Computed values

| Crystal | Space group | Case | Method | Remark | Result |
|---|---|---|---|---|---|
| amorphous-phase Hf2Si2O5N2 | - | reaction Si-O + H2O → Si-OH + H-O of one molecule with one Si-O bond, at one 1.59 Å bond picked as typical, with the attacked Si bonded to 3 O and 1 N, and the leaving O to 2 Si at an angle of 171° to the bond | PBE0-D3(BJ) on r2SCAN+rVV10 geometries | not checked against measurements; a learned potential made the glass; other bonds change too; the search is unsure in glasses with a metal | insertion energy of the intact molecule from the gas phase to a site beside the bond in the empty glass -1.67 eV |
| reaction Ti(N(CH3)2)4* + H* → Ti(N(CH3)2)3* + HN(CH3)2* on Si-terminated C54-TiSi2(111) | - | - | optB88-vdW//rev-vdW-DF2 | this method puts whole depositions too far uphill | reaction energy relative to isolated adsorbed species, without coadsorbate interactions -0.08 eV |
| amorphous Al2O3 with 7.2 OH per nm² | - | reaction O-H* + Ru(EtCp)2 → O-Ru(EtCp)* + EtCpH (Ru(EtCp)2 = bis(ethylcyclopentadienyl)ruthenium) at a full inhibitor layer of (dimethylamino)trimethylsilane (bound by SiMe3(NMe2) + H* → SiC3H9* + C2H7N; 2.7 per nm²), less one molecule per cell,, 1.11 nm² cell, gas at 10 Pa | transition-state theory on optB88-vdW//r2SCAN+rVV10 | not checked against measurements; one patch of a glass that a learned potential made; the slab has a lower form; with estimated vibrations | Arrhenius activation energy for desorption of the gaseous product at 250 °C 1.21 eV; log10 of the desorption rate constant of the gaseous product in s⁻¹ at 250 °C 8.5 |
| hcp Ru(10-10) with one surface Ru vacancy per cell | - | cut with its top layer 0.78 Å above the next, 92 Å² surface cell | r2SCAN | not checked against measurements | fraction of reflected electrons with conserved in-plane wavevector 0.61; interband reflection probability of electrons 0.49 |
| 4H-silicon carbide | - | Li_i, 4H polytype, charge +1, no free-carrier scattering, 1e20 defects/cm³, averaged over directions | HSE06 (partly with r2SCAN force constants) + T-matrix and Boltzmann transport | the same calculation in r2SCAN missed its lab check on dopants that give free carriers; the defect's scattering is probably a little low | κ_L (300 K, boundary MFP 20 nm) 29.3 W m⁻¹ K⁻¹; κ_L (300 K, boundary MFP 100 nm) 77.9 W m⁻¹ K⁻¹; κ_L (300 K, boundary MFP 1000 nm) 191 W m⁻¹ K⁻¹ |
| the gas-phase dissociative ionization e⁻ + SiMe(NMe2)2 → Si(NMe2)2⁺ + CH3 + 2 e⁻ | - | - | ωB97M-V//ωB97X-D3(BJ) | not checked against measurements | thermodynamic threshold (T = 0 K) 9.20 eV |
| amorphous InGaZnO4 with a low mass density of 4.75 g cm⁻³ | - | O atom (bonded to 3 Ga at 1.90 to 1.97 Å), defect-free, quenched sample 1 | HSE06 on r2SCAN geometries | such values missed their lab check; a learned potential made the glass | ¹⁷O QCC (C_Q) 5.24 MHz |
| the gas-phase dissociative electron attachment e⁻ + CHFBr2 → CHBr2⁻ + F | - | - | PBE0-D3(BJ)//ωB97X-D3(BJ) | not checked against measurements | thermodynamic threshold (T = 0 K) 2.94 eV |
| two-atom system of uncharged Mo and Ru in free space | - | lowest electronic state found, spin-unrestricted | scalar-relativistic r2SCAN | - | spin-squared expectation value ⟨S²⟩ at 0.3 Å 2.01; spin-squared expectation value ⟨S²⟩ at 0.35 Å 2.01; spin-squared expectation value ⟨S²⟩ at 0.4 Å 2.33; spin-squared expectation value ⟨S²⟩ at 0.45 Å 1.00; spin-squared expectation value ⟨S²⟩ at 0.5 Å 1.29; spin-squared expectation value ⟨S²⟩ at 0.6 Å 6.00 |
| amorphous Ga-Zn-O with Ga:Zn = 1:1 | - | Ga atom (bonded to 4 O; 3.18 Å from the defect) at interstitial H (charge +1; as a hydroxyl; nearest metals Ga at 2.2 Å, Zn at 2.4 Å, Zn at 2.5 Å, Zn at 2.6 Å and Ga at 2.7 Å) | r2SCAN | not checked against measurements; a learned potential made the glass; without the cell's charged background, about 0.2 eV higher per unit of positive charge; with the core hole its sign may differ | initial-state Ga 1s core-level shift (CLS) from the mean Ga binding energy in the defect-free film 0.37 eV; initial-state ΔBE(Ga 1s) vs. the same atom without the defect 0.01 eV |
| gaseous AuI | - | name: gold monoiodide | CCSD(T)//ωB97X-D3(BJ) | not checked against measurements | EA_adiab 2.08 eV |
| Si(100) (2×1) reconstructed surface with every dimer atom capped by one Cl | - | reaction Ru(dmbd)(CO)3 → Ru(dmbd)(CO)2* + CO (Ru(dmbd)(CO)3 = tricarbonyl(2,3-dimethylbutadiene)ruthenium), 1.18 nm² cell | rev-vdW-DF2//r2SCAN+rVV10 | r2SCAN+rVV10 missed its lab check on barriers; the saddle may be that of another motion | reaction barrier from the adsorbed state 1.82 eV; energy of the transition state with respect to the separated reactants 1.35 eV |
| a 5-atom Ni cluster on bare monoclinic HfO2(-111) | - | lowest form found, unreacted with the surface | rev-vdW-DF2 | the same calculation in r2SCAN+rVV10 missed its lab check | formation energy per metal atom (reference: bulk metal) 1.44 eV; E_3 + E_2 − E_N (adsorbed clusters, N the total number of atoms) 2.26 eV |
| gas-phase dissociation InH(NMe2)2 → In(NMe2)2 + H | - | - | ωB97M-V//ωB97X-D3(BJ) | not checked against measurements | bond cleavage energy at 0 K 3.02 eV |
| F on O's site in amorphous In-Ga-Zn oxide (In:Ga:Zn = 2:1:2) | - | at an O site originally bonded to Zn at 1.97 Å, In at 2.04 Å, In at 2.09 Å | HSE06 (relaxed in HSE06) | a learned potential made the glass; not checked against measurements; one site in one model | energy change on filling the oxygen vacancy from ½F2 (charge 0 before and +1 after, Fermi level at the conduction band edge, negative if favourable) -4.72 eV; energy change on filling the oxygen vacancy from ½F2 (charge +2 before and +1 after, Fermi level at the conduction band edge, negative if favourable) -5.09 eV |
| alpha-quartz silica | P3221 | Sb_Si | DD-RSH-CAM | - | Sb–O nearest-neighbour bond length for charge +1 1.81 Å; Sb displacement from the ideal lattice site, charge state +1 0.08 Å; Sb–O nearest-neighbour bond length for charge 0 1.87 Å; Sb displacement from the ideal lattice site, charge state 0 0.30 Å; Sb–O nearest-neighbour bond length for charge -1 1.96 Å; Sb displacement from the ideal lattice site, charge state -1 0.68 Å |
| polar orthorhombic (Pca21) ZrO2 with Ba on 6.25% of the cation sites and compensating vacancies on 3.12% of the O sites | - | (001) film at 0% biaxial strain, one quasi-random Zr30Ba2O62 cell | r2SCAN+rVV10 | - | average Born effective charge of Ba 2.85 e; average Born effective charge of Zr 5.33 e; average Born effective charge of O -2.67 e |
| gaseous VI3 | - | name: vanadium triiodide | CCSD(T)//ωB97X-D3(BJ) | not checked against measurements; a large triples correction | vertical IE 8.13 eV; ionization energy (adiabatic) 8.09 eV |
| C substituting for Si at the coincidence interface of B20 CoSi(001) with O-terminated α-quartz SiO2(0001) | - | substituting for Si 1.3 Å from the interface plane, one solute atom per 1.54 nm², matched at 8:7 surface cells, rotated by 0°, SiO2 strained by 2.9% and 1.8% | r2SCAN | not checked against measurements; an idealized interface, with no sites tried inside the SiO2; the partner has distorted; the host has moments that may be an artifact; the interface was relaxed in a higher electronic state; the solute relaxes over 1 Å off that site | segregation energy from substitutional solution in the CoSi bulk (negative when the solute is bound) -1.43 eV |
| sphalerite-type AlN with Ca and Ti occupying 25% and 25% of the cation sublattice, respectively | - | stress-free, one quasi-random Al24Ca12Ti12N48 cell | r2SCAN | not checked against measurements | energy relative to the wurtzite phase 153.4 meV per formula unit |
| gas-phase dissociative ionization e⁻ + Cu(thd) → Cu⁺ + thd + 2 e⁻ | - | thd: 2,2,6,6-tetramethyl-3,5-heptanedionato | PBE0-D3(BJ)//ωB97X-D3(BJ) | not checked against measurements | thermodynamic threshold (T = 0 K) 11.27 eV |
| CHCHCH(ads) → C2H2(ads) + CH(ads) on RhSi(011) with Si termination, MnP structure type, axes b < a < c | - | - | rev-vdW-DF2 | not checked against measurements | reaction energy relative to isolated adsorbed species, without coadsorbate interactions 1.20 eV |
| bare Co(0001) | - | reaction Ti(NMe2)4 → C8H23N4Ti* + H* (by C-H scission; Ti(NMe2)4 = tetrakis(dimethylamido)titanium), 0.84 nm² cell | r2SCAN+rVV10 | crowded by its periodic images | q_Bader of the reacting Co atom at the transition state 0.06 e; q_Bader of the reacting C atom at the transition state 0.22 e; q_Bader of the reacting H atom at the transition state -0.12 e |
| SiBrI3* → SiBrI2* + I* on Si-terminated TiSi(210) (b < c < a) | - | - | RPBE//rev-vdW-DF2 | an adsorbate has partly split; it probably has a faster way to split; further bonds break past the saddle | E_a from the adsorbed reactant 0.18 eV |
| AlN:Gd (8.33 cat%), layered hexagonal structure with the layers fixed flat | - | clamped to the wurtzite phase's (0001) plane at -1% biaxial strain, one quasi-random Al44Gd4N48 cell | LDA | not checked against measurements | unit-cell dimension a 3.120 Å; lattice constant c 4.550 Å |
| gaseous SiFCl | - | name: chlorofluorosilylene | B2GP-PLYP-D3(BJ)//ωB97X-D3(BJ) | - | vertical IE 10.44 eV; ionization energy (adiabatic) 9.99 eV; EA_adiab 0.75 eV |
| amorphous SiOCN with 11% H (modelled as Si40O40N18C10H14) | - | one triplet O2 molecule | r2SCAN on r2SCAN+rVV10 geometries | not checked against measurements; the glass is a bond-switching model; the search can miss sites where the gas takes an electron or reacts; in some cells the barrier is only a lower bound for its path | energy barrier for permeation from the gas phase to the highest saddle point on the most favourable path through the glass, median across 5 simulation cells 0.72 eV; activation energy for diffusion, from the most stable site to the top of the easiest path through the glass (median of 5 cells) 0.84 eV |
| EtOH adsorbed on Ir(111), with a quarter layer of O in fcc hollows (2×2) | - | coverage 0.98 per nm², intact | r2SCAN+rVV10 | - | shortest bond length between an O atom of the adsorbate and an Ir atom of the surface 2.21 Å; shortest hydrogen-to-acceptor distance, O-H···O, with the H from the adsorbate 2.06 Å; largest change in d(C–O) from the free to the adsorbed molecule 0.037 Å; largest change in d(O–H) from the free to the adsorbed molecule 0.012 Å |
| hydroxylated monoclinic ZrO2(-111) with 4.5 bridging OH nm⁻² | - | reaction HfCl4 → HfCl3* + Cl*, 1.33 nm² cell | optB88-vdW//r2SCAN+rVV10 | r2SCAN+rVV10 missed its lab check on barriers; an unconfirmed saddle; the saddle may be that of another motion | energy of the transition state with respect to the separated reactants -1.86 eV |
| bare Mo(110) | - | surface Mo atom (bonded to 10 Mo, and to S of the adsorbate; 0.1 Å above the adsorbate-free surface's top heavy atom; one of 2 alike) beside intact adsorbed HexSH, coverage 0.89 per nm² | r2SCAN ΔSCF on r2SCAN+rVV10 geometries | its lab check passed, but had no case like this; at best metastable, as a reacted form is lower | Mo 3d5/2 binding energy (referenced to the Fermi level, calibrated to one measured line) 227.72 eV; binding energy offset of the molybdenum 3d5/2 photoemission peak from the substrate's own peak -0.18 eV; initial-state contribution to the Mo 3d5/2 core-level shift relative to the substrate peak -0.07 eV; final-state relaxation term in BE(Mo 3d5/2) − BE(substrate Mo 3d5/2) -0.11 eV |
| the reaction 5 RhF6(g) + 13 SiH3CH3(g) → Rh5Si3(s) + 10 SiF3CH3(g) + 39/2 H2(g) + 3 CH3(g) | - | - | RPBE//rev-vdW-DF2 | this method missed its lab check, putting depositions too far uphill | electronic energy of reaction -73.47 eV; ΔG at 200 °C with each gas at 1 bar -82.01 eV; ΔG at 300 °C with each gas at 1 bar -83.61 eV; ΔG at 400 °C with each gas at 1 bar -85.25 eV |
| O2* dissociation into 2 O* on the Si-terminated IrSi(011) surface (lattice parameters b < a < c) | - | - | optB88-vdW//rev-vdW-DF2 | not checked against measurements | reaction energy relative to isolated adsorbed species, without coadsorbate interactions -2.27 eV |